PET-OMat-S (machine-learned potential) gives La3TiAl2O9 in P-3m1 (at 3 GPa) a volume of 11 Å³ per atom.